[HSE06] Ba2In2Bi2P (space group C2/m), Sn substituting for Bi, 1 in 8 (remark: doubtful): ΔE_sub = 0.24 eV
[PBEsol] Cd2ZnS2Se (space group R3), P substituting for Se (next to 4 Cd), 1 in 4: ΔE_sub = 2.02 eV
[PET-OMat-S (machine-learned potential)] L12 MnNi3 (space group Pm-3m), In substituting for Mn, 1 in 8: ΔE_sub = 0.48 eV
[PBEsol] SnSi3CGe3 (space group Amm2), In substituting for Si (4-fold site), 1 in 12: ΔE_sub = -0.71 eV
[MACE-MPA-0 (machine-learned potential)] La5GaTe8 (space group I-4), Sr substituting for La (site 2 of 2), 1 in 10: ΔE_sub = 0.44 eV
[OFR2] 1T-NbS2, substitutional gold on the niobium site, sublattice concentration 1/9 (remark: doubtful: it includes the strain energy of another functional's geometry): ΔE_sub = 4.47 eV
[HSE06] stannite Cu2HgSnSe4, substitutional vanadium on the tin site, sublattice concentration 1/5 (remark: doubtful: it includes the strain energy of another functional's geometry): ΔE_sub = -0.67 eV
[PBEsol] Y-Cu-Ga-Al compound Y2Cu4GaAl3 (space group C222, no. 21), substitutional germanium on the aluminum site (4-fold site), sublattice concentration 1/9: ΔE_sub = -0.11 eV
[r2SCAN+D3(BJ)] Be2H4BNO3F2 (space group R3, no. 146), substitutional tin on the boron site, sublattice concentration 1/4: ΔE_sub = 5.29 eV
[r2SCAN] Ga3Al5As4Sb4 (space group R3m), Si substituting for Sb (site 4 of 4), 1 in 12: ΔE_sub = 1.13 eV
[SevenNet-0 (machine-learned potential)] Ta-Fe-Ni compound Ta2Fe3Ni (space group R-3m, no. 166), substitutional molybdenum on the tantalum site, sublattice concentration 1/8: ΔE_sub = 0.08 eV
[r2SCAN] magnesium iridium germanide MgIrGe (space group P4/nmm, no. 129), substitutional copper on the iridium site, sublattice concentration 1/8: ΔE_sub = 1.33 eV
[HSE06] cubic perovskite BaSnO3, substitutional silver on the tin site, sublattice concentration 1/7 (remark: doubtful: it includes the strain energy of another functional's geometry): ΔE_sub = 8.03 eV
[MACE-MPA-0 (machine-learned potential)] In6Se3S5 (space group R3m), P substituting for S (site 1 of 3), 1 in 10: ΔE_sub = 0.29 eV
[HSE06] calcium magnesium copper arsenide Ca2MgCu3As4 (space group P-4m2, no. 115), substitutional nickel on the copper site (4-fold site), sublattice concentration 1/12: ΔE_sub = 0.38 eV
[PBEsol] Sc-Cu-In compound ScCu4In (space group F-43m, no. 216), substitutional nickel on the copper site, sublattice concentration 1/16: ΔE_sub = -0.05 eV